Calculated properties

ClMgO6 (space group F222) by DFT-r2SCAN → ΔEf -0.55 eV per atom
F4ORb2Tc (space group P4/mmm) by DFT-r2SCAN → largest atom-resolved magnetic moment 1.68 Bohr magnetons, μ_0M_s 0.23 T
Gd2Co2GeC (space group Immm) by DFT-r2SCAN → ΔEf -0.43 eV per atom
Fe2GeNi3O8 (space group R3m) by DFT-r2SCAN → volume per atom 10.1 Å^3/atom
nitrate of soda (NaNO3) (space group P-1) by DFT-r2SCAN → shear elastic modulus 5.8 GPa, E-modulus 16 GPa; vs expt.: NaNO3 (nitratine, R-3c): shear modulus 12 GPa (single crystal, 298 K, isotropic average)
AlLi2NiO4 (space group P-1) by r2SCAN+U → largest atom-resolved magnetic moment 0.98 Bohr magnetons, μ_0M_s 0.00 T, energetic preference for ferromagnetism over the lowest-lying alternative ordering -4 meV per magnetic atom
S4TaTl3 (space group R3c) by DFT-PBE → net magnetic moment μ 0.00 μB/atom
CN6O20Pr10Si6 (space group P-1) by DFT-r2SCAN → density 5.61 g cm⁻³, ΔE vs. competing phases 34 meV atom⁻¹
SnNbS2 (space group P63/mmc) by DFT-PBE → theoretical Eg 0.00 eV
CoCsLiS2 (space group P2_1/c) by DFT-r2SCAN → largest atom-resolved magnetic moment 2.25 Bohr magnetons, μ_0M_s 0.00 T, energetic preference for ferromagnetism over the lowest-lying alternative ordering -102 meV per magnetic atom
IrLi4O5 (space group I4/m) by DFT-PBE → density 5.25 g cm⁻³, ΔE vs. competing phases -92 meV atom⁻¹, cohesive energy Ec 4.43 eV per atom
Eu2PF2 (space group P-3m1) by DFT-r2SCAN → ΔEf -2.98 eV per atom
CoCrO4Rb2 (space group I-4) by DFT-PBE → volume per atom 16.6 Å^3/atom
Li2Ni5Ga (space group I4/mmm) by DFT-PBE → net magnetic moment μ 0.07 μB/atom
As4ClCsO6 (space group R3m) by r2SCAN+rVV10 → ΔEf -1.46 eV per atom
BiNa5Tl2 (space group R3m) by DFT-r2SCAN → ΔEf -0.29 eV per atom